SiO2 on 4H-SiC(0001) and (000-1), interstitial C (charge 0; 2.4 Å into the 4H-SiC from the interface at the C face (000-1) of 4H-SiC; nearest its centre are C at 0.0 Å, C at 1.4 Å and C at 1.5 Å) in a stack by PBEsol on HSE06 geometries (remark: atoms' shifts narrowly missed their lab check; one small model of the interface) => change in initial-state C 1s binding energy caused by the defect at one atom 1.4 Å from its centre 0.56 eV, change in initial-state C 1s binding energy caused by the defect at one atom 1.5 Å from its centre -1.22 eV, change in initial-state Si 2p binding energy caused by the defect at one atom 1.9 Å from its centre 0.12 eV, change in initial-state Si 2p binding energy caused by the defect at one atom 2.2 Å from its centre 0.58 eV, change in initial-state Si 2p binding energy caused by the defect at one atom 2.5 Å from its centre -0.06 eV, change in initial-state C 1s binding energy caused by the defect at one atom 2.5 Å from its centre -0.34 eV